Computed values

When a surface Mo atom (bonded to 2 O and 10 Mo, and to O of the adsorbate; 1.1 Å below the adsorbate-free surface's top heavy atom; Mo-O 2.04 to 2.07 Å, Mo-Mo 2.60 to 3.16 Å, Mo-adsorbate O 2.34 Å; one of 2 alike) beside reacted hexafluoroacetylacetone (enol) (split into C5HF6O2 (on Mo) and H (on O)) on half-monolayer (2×1) phase of O in triply coordinated sites on Mo(110) (coverage 0.89 × 10¹⁴ cm⁻²) is calculated with RPBE ΔSCF on r2SCAN+rVV10 geometries (remark: its lab check passed, but had no case like this; other products may be lower), the Mo 3d5/2 core-electron binding energy (CEBE) from E_F on a scale anchored to one measured line is 228.24 eV and the Mo 3d5/2 chemical shift referenced to the substrate's own Mo 3d5/2 line is 0.34 eV.